compound & symmetry & case & functional & remark & result \\
\hline
Au8Cu3 & C2/m & neutral missing Cu atom (next to 12 Au), copper-rich, 33 atoms/cell & r²SCAN & - & energy of formation 0.42 eV \\
chalcopyrite CuAlS2 & I-42d & Te-on-Al substitution, substitution level 1/8 & PET-OMat-S (machine-learned potential) & - & substitution energy 4.34 eV \\
RhPt3 & I4/mmm & - & r²SCAN & - & computed band gap 0.00 eV \\
Ca2AlGeP & P21/m & neutral missing Ge atom, pure-element reservoirs, 30-atom supercell & BLYP & doubtful: it includes the strain energy of another functional's geometry & energy of formation 2.01 eV \\
FeCo3Ga2 & P-3m1 & Mn-on-Fe substitution, 16.7% Mn doping & HISS & - & largest local spin magnetic moment μ_spin 3.833 μB \\
HfNi6Ga6 & C2/m & Ge-on-Ga substitution (site 3 of 3), substitution level 1/12 & HSE06 & - & mean density of states in a window of roughly ±0.4 eV centred on E_F 0.443 states/eV per atom \\
ordered Hf0.8Ti0.2N(001) surface & I4/m & film thickness 6.7 Å & PBEsol & - & work function 2.35 eV \\
Sc3AgIn2 & P-3m1 & - & PET-OMat-S (machine-learned potential) & - & C44 23.58 GPa; Poisson's ratio from the Hill-averaged bulk and shear moduli 0.338; polycrystalline longitudinal sound velocity 4.182 km s⁻¹; transverse sound velocity v_t of the polycrystalline aggregate 2.070 km s⁻¹; Debye temperature Θ_D from the average sound velocity 247.0 K \\
CoPd3Si4 & Pm & Al substituting for Co, 1 in 4 & r²SCAN & - & mean density of states in a window of roughly ±0.4 eV centred on E_F 0.283 states/eV per atom \\
Sc2BiSe(10-10) surface & R-3m & film thickness 4.6 Å & r2SCAN+D3(BJ) & - & mean density of states in a window of roughly ±0.2 eV centred on E_F 0.486 states/eV per atom \\
CuO & I4/m & neutral missing Cu atom, cell size N_atoms = 32 & PBEsol & - & mean density of states in a window of roughly ±0.4 eV centred on E_F 0.526 states/eV per atom \\
Sr3Pd2Al9 & Immm & - & r²SCAN & - & mean density of states in a window of roughly ±0.4 eV centred on E_F 0.369 states/eV per atom \\